vacuum-separated Hf0.5Zr0.5O2 (011) slab containing 10 cation planes and constructed from the non-centrosymmetric orthorhombic structure (space group Pca2_1), polarization along the c axis, alternating Hf/Zr layers, bare surfaces | r2SCAN+rVV10 (remark: not checked against measurements; it may have no barrier to the lower form; only metastable) | average bond distance in metal layer 7 counting from the positively polarised surface 2.125 Å | average bond distance in metal layer 8 counting from the positively polarised surface 2.126 Å | average bond distance in metal layer 9 counting from the positively polarised surface 2.132 Å | average bond distance in metal layer 10 counting from the positively polarised surface 2.082 Å
a free-standing (-101) film of 16 cation layers cut from monoclinic (P21/c) HfO2, bare | r2SCAN+rVV10 (remark: not checked against measurements) | average bond length d_avg in cation layer 7 from the surface (mean of both sides of the slab) 2.125 Å | average bond length d_avg in cation layer 8 from the surface (mean of both sides of the slab) 2.125 Å